{"formula": "Ni3Co2Ti4ScLi3Ge5", "sg": "P1", "xc": "Boltzmann transport at a constant relaxation time (r2SCAN's bands fitted to HSE06's, with spin-orbit coupling)", "m*_cond (p = 10²¹ cm⁻³, T = 600 K) [m_0]": 1.71, "S (p-type, 10²¹ cm⁻³, 600 K, constant τ) [μV/K]": 179, "best-to-worst-axis S²σ ratio at 600 K, at the electron concentration that maximises the best-axis S²σ": 3.9, "p-type power factor anisotropy at 600 K (best-axis peak over worst-axis value at the same doping)": 1.2, "N_v*K* (n-type, n = 10²¹ cm⁻³, T = 600 K)": 1.1, "N_v*K* at 600 K for a hole density of 10²¹ cm⁻³": 3.6}
{"formula": "AgP3Se6", "sg": "C2", "xc": "Boltzmann transport at a constant relaxation time (r2SCAN's bands fitted to HSE06's, with spin-orbit coupling)", "m*_cond (p = 10²¹ cm⁻³, T = 600 K) [m_0]": 1.07, "S (p-type, 10²¹ cm⁻³, 600 K, constant τ) [μV/K]": 62, "best-to-worst-axis S²σ ratio at 600 K, at the electron concentration that maximises the best-axis S²σ": 2.3, "p-type power factor anisotropy at 600 K (best-axis peak over worst-axis value at the same doping)": 3.3, "N_v*K* (n-type, n = 10²¹ cm⁻³, T = 600 K)": 1.5, "N_v*K* at 600 K for a hole density of 10²¹ cm⁻³": 1.0}
{"formula": "Fe5W2Ta3Li3Ge5", "sg": "C2", "xc": "Boltzmann transport at a constant relaxation time (r2SCAN's bands fitted to HSE06's, with spin-orbit coupling)", "m*_cond (p = 10²¹ cm⁻³, T = 600 K) [m_0]": 1.20, "S (p-type, 10²¹ cm⁻³, 600 K, constant τ) [μV/K]": 147, "best-to-worst-axis S²σ ratio at 600 K, at the electron concentration that maximises the best-axis S²σ": 1.4, "p-type power factor anisotropy at 600 K (best-axis peak over worst-axis value at the same doping)": 2.2, "N_v*K* (n-type, n = 10²¹ cm⁻³, T = 600 K)": 0.5, "N_v*K* at 600 K for a hole density of 10²¹ cm⁻³": 3.9}
{"formula": "Ni2Co3Ti5Li3Ge5", "sg": "C2", "xc": "Boltzmann transport at a constant relaxation time (r2SCAN's bands fitted to HSE06's, with spin-orbit coupling)", "m*_cond (p = 10²¹ cm⁻³, T = 600 K) [m_0]": 2.48, "S (p-type, 10²¹ cm⁻³, 600 K, constant τ) [μV/K]": 235, "best-to-worst-axis S²σ ratio at 600 K, at the electron concentration that maximises the best-axis S²σ": 3.5, "p-type power factor anisotropy at 600 K (best-axis peak over worst-axis value at the same doping)": 1.3, "N_v*K* (n-type, n = 10²¹ cm⁻³, T = 600 K)": 1.2, "N_v*K* at 600 K for a hole density of 10²¹ cm⁻³": 4.2}
{"formula": "Cs3GeTe3", "sg": "C2/c", "xc": "Boltzmann transport at a constant relaxation time (r2SCAN's bands fitted to HSE06's, with spin-orbit coupling)", "m*_cond (p = 10²¹ cm⁻³, T = 600 K) [m_0]": 8.90, "S (p-type, 10²¹ cm⁻³, 600 K, constant τ) [μV/K]": 110, "best-to-worst-axis S²σ ratio at 600 K, at the electron concentration that maximises the best-axis S²σ": 2.6, "p-type power factor anisotropy at 600 K (best-axis peak over worst-axis value at the same doping)": 2.8, "N_v*K* (n-type, n = 10²¹ cm⁻³, T = 600 K)": 0.1, "N_v*K* at 600 K for a hole density of 10²¹ cm⁻³": 0.1}